## amorphous In-Ga-O with In:Ga = 1:5, Ga atom (bonded to 4 O at 1.82 to 1.88 Å) (the highest in coupling of 3 such), quenched, defect-free, sample ID 1
HSE06 on r2SCAN geometries results
remark: such values missed their lab check; a learned potential made the glass
quadrupole coupling C_Q of ⁷¹Ga: -9.6 MHz

## monoclinic HfO2 (space group P21/c), Al on Hf's site next to a vacancy of O, charge +2, spin 1/2, on the O site with 3 Hf at a mean 2.08 Å, about C1 symmetry, nucleus: O with 1 Al at 1.85 Å and 2 Hf at 2.08 to 2.18 Å, 2.39 Å from the atom with the most spin
PBEsol on HSE06 geometries results
isotropic ¹⁷O hyperfine coupling a: -25.1 MHz
axial ¹⁷O hyperfine coupling b (A∥ = a + 2b): -26.2 MHz
quadrupole coupling eQVzz/h of ¹⁷O: -3.00 MHz
net spin on the atom (in its Voronoi cell): 0.168 electrons

## SiMe3(NMe2) adsorbed on Ru(0001), with a quarter layer of O in hcp hollows (2×2), coverage 0.99 per nm², intact
rev-vdW-DF2 results
remark: not checked against measurements
adsorption energy (negative if bound): -1.04 eV

## amorphous InGaZnO4 with a low mass density of 5.53 g cm⁻³, H atom (neighbours Ga at 1.62 Å (which has 3 O), Zn at 1.84 Å (4 O); nearest O at 2.70 and 2.71 Å) at an O vacancy holding one H (charge -1; as H on metal; the missing O was bonded to 1 In, 1 Ga and 1 Zn; nearest metals Ga at 1.8 Å, Zn at 1.9 Å, In at 2.6 Å, Ga at 2.8 Å and Ga at 3.4 Å)
HSE06 on r2SCAN geometries results
remark: such values missed their lab check, which had only other elements; a learned potential made the glass; metals trap two of the electrons, and in HSE06 such forms are almost never as stable as charge +1
quadrupole coupling C_Q of ²H: 0.069 MHz
field-gradient asymmetry η: 0.32

## XeF2 on the hydroxylated (001) facet of anatase-phase TiO2 carrying 4.7 terminal OH groups per nm², coverage 0.78 × 10¹⁴ cm⁻², molecular state
r2SCAN+rVV10 results
remark: the real surface's reconstruction is left out; at best metastable, as a reacted form is lower in r2SCAN+rVV10
shortest bond from adsorbate F to surface Ti: 2.48 Å
shortest hydrogen bond (O-H···F, from the surface's H to the acceptor): 1.86 Å
largest change in Xe-F bond length on adsorption: 0.031 Å

## a shorted capacitor of tetragonal (P4mm) KNbO3 (001) between Ir(001) electrodes, 17 cation planes thick, ending in KO, fcc Ir strained to fit the film, abrupt single-domain model
PBEsol on r2SCAN+rVV10 geometries results
remark: not checked against measurements; carriers spilled into the film in r2SCAN+rVV10, so barriers and fields reflect a pinned band edge, not the interface
out-of-plane electric field in the film (negative if it opposes the polarization): -1.5 MV/cm

## bare Co(0001), ordered monolayer of the phosphonic acid C11H25O4P (R-PO(OH)2 → RPO3H* + ½ H2, R = 11-hydroxyundecyl), 4.76 molecules per nm², 1 per cell
r2SCAN+rVV10 on rev-vdW-DF2 geometries results
remark: this kind of calculation missed its lab check; such changes were mostly too negative
change in work function on coating: -1.33 eV

## W (space group Pm-3n, no. 223), Ru interstitial
RPBE on r2SCAN geometries results
remark: not checked against measurements
solution energy (against bulk Ru): 6.45 eV

## ZrO2(-111) (monoclinic, clean surface), surface Zr atom (bonded to 6 O, and to N of the adsorbate; 0.8 Å below the adsorbate-free surface's top heavy atom) beside the adsorbed product of the step SiMe3(NMe2) → SiMe3* + NMe2*, θ = 0.75 nm⁻²
r2SCAN on r2SCAN+rVV10 geometries results
remark: the product may have lower forms
Bader charge of Zr (ground state): 2.66 e
Bader charge of Zr (with the core hole, counting its charge): 2.67 e

## dried amorphous SiO2, with strained, exposed Si and 1.4 free OH per nm², band of the umbrella of CH3 bonded to Si (3 modes per cell) at the reacting site after the step O-H* + SiMe3(NMe2) → O-SiMe3* + HNMe2, 1.5 nm² cell
rev-vdW-DF2 results
remark: such values missed their lab check in r2SCAN+rVV10; one small patch, and a learned potential made the glass; the product may have lower forms
harmonic wavenumber (intensity-weighted mean): 1240 cm-1

## ferroelectric o-phase (Pca21) Hf0.5Zr0.5O2 (001) layer between two grounded Nb-terminated NbN (111) contacts, 8 cation planes thick, ordered alloy, rock-salt NbN strained to fit the film, abrupt single-domain model, polarization counted from cubic fluorite, planes counted from the interface that the polarization points away from
r2SCAN+rVV10 results
remark: not checked against measurements; an electrode reconstructed
density of states at the Fermi level in cation plane 7: 0.040 per eV per cation
density of states at the Fermi level in cation plane 8: 0.16 per eV per cation

## c-In2O3, F-F pair (F_O–F_i), defect charge +1, electron spin 1/2, point symmetry ~C1
DD-PBE0 on HSE06 geometries results
net spin on all the F atoms: 0.03 electrons
net spin on all the In atoms: -0.03 electrons
net spin on all the O atoms: 1.00 electrons

## fluorinated α-Al2O3(0001), with 15.3 bridging F per nm², reacted NH (turned into FHN (with F from the slab, on Al)), coverage 0.73 per nm²
r2SCAN on r2SCAN+rVV10 geometries results
remark: other products may be lower
shift of the vacuum level by the adsorbate (relative to the adsorbate-free surface): 0.05 eV

## removal of one hydrogen atom from an isolated Hf(O)H2 molecule to leave Hf(O)H
r2SCAN-D4//ωB97X-D3(BJ) results
remark: not checked against measurements
bond dissociation energy at 0 K: 2.90 eV

## ordered Hf0.5Zr0.5O2 (space group Pc, no. 7), C-Si pair (C_O–Si_Hf), atomically ordered alloy, global-minimum geometry for each charge state q
DD-r2SCAN results
remark: its two charges lie on unlike sites or axes; not checked against measurements
transition level above valence band (+1/-2): 3.93 eV
pressure coefficient of the transition level's height above the valence band (+1/-2): 11 meV/GPa
pressure coefficient of the transition level's depth below the conduction band (+1/-2): 2 meV/GPa

## gaseous BBr2(SH)⁺, doublet, cation of: dibromo(sulfanyl)borane
ωB97X-D3(BJ) results
shortest B-Br distance (center to ligand): 1.826 Å
longest B-Br distance (center to ligand): 1.882 Å
B-S distance: 1.876 Å
Br-B-Br angle: 132 degrees
smallest Br-B-S angle: 100 degrees
largest Br-B-S angle: 128 degrees

## gaseous TiCl3(NCO)⁺, doublet, cation of: trichloro(isocyanato)titanium
ωB97X-D3(BJ) results
Hirshfeld charge on the Ti atom: 0.57 e
least positive Hirshfeld charge on one Cl atom: 0.01 e
most positive Hirshfeld charge on one Cl atom: 0.03 e
Hirshfeld charge on the isocyanato ligand: 0.37 e
Hirshfeld spin population on the Ti atom: -0.01
lowest Hirshfeld spin population on one Cl atom: 0.01

## HfO2 (amorphous) contacted on both sides by Ti3AlC(001), Al atom (bonded to 7 Ti at 2.64 to 2.84 Å, 1 Al at 2.83 Å and 1 Hf at 3.12 Å; bonded to the added Al; in the electrode's outer plane) at Al on Ti's site (in the electrode's outer plane) in a stack
LAK ΔSCF on r2SCAN geometries results
remark: atoms' shifts narrowly missed their lab check; one small model of the interface; the stack's own moments are left out; the frozen core made Al's shifts 12% off in test molecules
core-level Al 2p binding-energy shift (relative to the same atom without the defect): 0.10 eV

## TiO2 in the rutile structure with Mg on 1 of the Ti sites and 1 O site left vacant in 8 formula units, (001) film, biaxial strain η = 0%, minimum-energy configuration among those sampled, Cm space group, ideal rutile coordinates with a ≤ b, single domain, strain-clamped, at 0 K
r2SCAN+rVV10 with PBEsol's Born charges and ε∞ results
remark: this method missed its lab check; undoped rutile TiO2 comes out much too soft
lowest principal static permittivity: 66.0
middle principal static permittivity: 68.7
highest principal static permittivity: 101

## Cl on O's site in amorphous In-Ga oxide (In:Ga = 2:1), at an O site originally bonded to Ga at 1.87 Å, Ga at 1.89 Å, In at 2.41 Å, In at 2.47 Å
DD-PBE0 results
remark: a learned potential made the glass; not checked against measurements; one site in one model
transition level below conduction band (+1/-1): -0.37 eV

## clean Cu(110) surface after uptake of 16.7 F atoms/nm², in-plane supercell area: 0.72 nm2
r2SCAN+rVV10 results
remark: a rebuilt layer, which a real surface needn't reach
mean Bader charge before the modification (lifted surface Cu bonded to 5 F of the added atoms): 0.00 e
mean Bader charge after the modification (lifted surface Cu bonded to 5 F of the added atoms): 1.39 e
mean length of the intact back bonds to Cu before the modification (lifted surface Cu bonded to 5 F of the added atoms): 2.518 Å
mean length of the intact back bonds to Cu after the modification (lifted surface Cu bonded to 5 F of the added atoms): 3.069 Å

## a-Si3N4 with an areal density of 4.3 per nm² for NH2 and 4.3 per nm² for NH, reaction NH2* + butanal → N=C4H8* + H2O, A = 1.16 nm², P = 10 Pa
transition-state theory on optB88-vdW//r2SCAN+rVV10 results
remark: r2SCAN+rVV10 missed its lab check on sticking probabilities; its edge-sharing tetrahedra may be unusually reactive; one patch of a glass that a learned potential made; the slab has a lower form; with estimated vibrations
log10 of the net rate per site in s⁻¹, ignoring competing reactions (150 °C): -11.4
log10 of the net rate per site in s⁻¹, ignoring competing reactions (250 °C): -9.6
log10 of the net rate per site in s⁻¹, ignoring competing reactions (350 °C): -8.3
log10 of the net rate per site in s⁻¹, ignoring competing reactions (450 °C): -7.3

## reaction Sc(acac)2* → Sc(CH3C(O)CHC(CH2)O)(acac)* + H* on Al/Sc-terminated Al3Sc(111), acac: acetylacetonate
rev-vdW-DF2 results
C-H distance in the transition state (breaking bond): 1.52 Å
magnitude of the transition state's imaginary frequency (rigid slab): 917 cm-1
net Bader charge on the adsorbate in the transition state: -2.00 e
zero-point correction to the forward barrier: -0.13 eV

## CH3NCH2 adsorbed on Al/Ir-terminated IrAl(110)
r2SCAN+rVV10//rev-vdW-DF2 results
remark: the same calculation in rev-vdW-DF2 missed its lab check on binding energies
harmonic free energy of adsorption at 10 Pa (200 °C): -0.45 eV
harmonic free energy of adsorption at 10 Pa (300 °C): -0.17 eV
harmonic free energy of adsorption at 10 Pa (400 °C): 0.11 eV

## polar orthorhombic (Pca21) HfO2 with Al on 12.5% of the cation sites and compensating vacancies on 3.12% of the O sites, with the dopants filling adjacent cation planes in turn, normal to the polar phase's a axis, stress-free, Hf28Al4O62 cell, uniform polarization reversal with the polar and spacer layers swapping roles
PBEsol results
remark: not checked against measurements
switching barrier: 43.2 meV per formula unit
energy of the reversed state relative to the start, with the dopants left in place: 17.7 meV per formula unit
spontaneous polarization (half the charge switched along c): 38.5 μC/cm²

## (110) surface of molybdenum with a 2×1 superstructure of oxygen in threefold hollows at half-monolayer coverage, C atom (bonded to 2 H and 2 C; one of 2 alike) of intact adsorbed BuNH2, θ = 0.89 nm⁻²
r2SCAN ΔSCF on r2SCAN+rVV10 geometries results
remark: not checked against measurements; the hole is probably overscreened in this small cell
core-level C 1s binding-energy shift (relative to C bonded to 2 H and 2 C in gaseous BuNH2, 1.52 and 1.52 Å from its heavy neighbours, after adding the adsorbate-free surface's work function): -0.39 eV
final-state (screening) part of the C 1s shift (relative to C bonded to 2 H and 2 C in gaseous BuNH2, 1.52 and 1.52 Å from its heavy neighbours, after adding the adsorbate-free surface's work function): -1.51 eV

## Mn(CO)5⁺ + H + 2e⁻ channel in electron ionization of gaseous MnH(CO)5
ωB97M-V//ωB97X-D3(BJ) results
remark: not checked against measurements
thermochemical threshold energy at 0 K: 9.96 eV

## aluminum- and cerium-doped Pca2_1 Hf0.5Zr0.5O2 with the two dopants on 6.25% and 3.12% of the cation sites respectively and 1.56% of the O sites vacant for charge compensation, σ = 0, Zr15Hf14Al2CeO63 SQS (one configuration), homogeneous P reversal through P4_2/nmc
LDA results
remark: not checked against measurements; the tetragonal structure is distorted
switching barrier: 39.8 meV per formula unit
energy of the reversed state relative to the start, with the dopants left in place: 17.9 meV per formula unit
spontaneous polarization (half the charge switched along c): 48.7 μC/cm²

## BN (space group F-43m, no. 216), H substitutional on N, 1E20 defects/cm3 of charge -2, H shifted off its lattice site (interstitial-like, adjacent vacancy), phonon scattering by carriers not included
PBEsol (partly with r2SCAN force constants) + T-matrix and Boltzmann transport results
remark: the same calculation in r2SCAN missed its lab check on dopants that give free carriers; the defect's scattering is probably a little low; from a small supercell, whose images affect the defect strongly; rough, as a distortion around the defect is nearly unstable
mean phonon-defect scattering rate (3 THz): 0.61 ns⁻¹
mean phonon-defect scattering rate (4 THz): 2.0 ns⁻¹
mean phonon-defect scattering rate (6 THz): 12 ns⁻¹
mean phonon-defect scattering rate (8 THz): 44 ns⁻¹
mean phonon-defect scattering rate (12 THz): 170 ns⁻¹
mean phonon-defect scattering rate (16 THz): 150 ns⁻¹

## isolated neutral Cd–Xe diatomic system, lowest electronic state found, relative to the separated-atom limit
scalar-relativistic PBE0 results
remark: not checked against measurements
interaction energy (3.75 Å apart): 0.039 eV

## gas-phase reaction TeCl(OiPr) → TeCl + OiPr
a collision-limit estimate on PBE0-D3(BJ) results
remark: not checked against measurements; spin-orbit coupling is treated only roughly
log10 of an upper bound on the high-pressure rate constant in s⁻¹ (200 °C): -5.4
log10 of an upper bound on the high-pressure rate constant in s⁻¹ (300 °C): -1.3
log10 of an upper bound on the high-pressure rate constant in s⁻¹ (400 °C): 1.6

## the gas-phase ion-pair formation e⁻ + MoCpCl → MoCp⁺ + Cl⁻ + e⁻
CCSD(T)//ωB97X-D3(BJ) results
remark: not checked against measurements
thermochemical threshold energy at 0 K: 7.64 eV